crystal	symmetry	method	formation energy [eV per atom]	experimental value
ZrI₃	Pmmn	r2SCAN	-1.1	ZrI3 (phase not stated): formation enthalpy -397.48 kJ/mol (298 K)